[DFT (r2SCAN)] monoclinic HfO2 in P21/c, Si on Hf's site, net spin 1 μB at charge -1 and 0 μB at charge -2 (remark: such energies were too low in their lab check): vertical excitation energy from the defect level to the CBM, initial charge state -2 = 1.38 eV